Simulation summary

Within r2SCAN+D3(BJ), indium monotelluride (InTe) (Fm-3m) (remark: doubtful: it includes the strain energy of another functional's geometry) is found to have an E_f of -0.40 eV atom⁻¹. In the lab, InTe (I4/mcm) shows a formation enthalpy of -17.2 kcal/mol (298 K).
Within DFT (PBEsol), MgZn4Se5 (R3m) (on the lattice of CdZn4Se5) is found to have a hole conductivity effective mass (directional harmonic mean) of 0.257 m0.